First-principles data

- dried a-SiO2 with strained, exposed Si atoms and 1.4 free OH groups per nm², surface Si atom (bonded to 4 O, and to O of the adsorbate; 1.5 Å below the adsorbate-free surface's top heavy atom) beside intact adsorbed MeOH, coverage 0.69 per nm²: r²SCAN+rVV10 (remark: one small patch, and a learned potential made the glass; the surface is metastable, as it has a lower form) min. Si-O bond distance 1.68 Å, length of the longest silicon–oxygen bond 1.74 Å, interatomic distance of the Si-O bond (substrate to adsorbate) 1.84 Å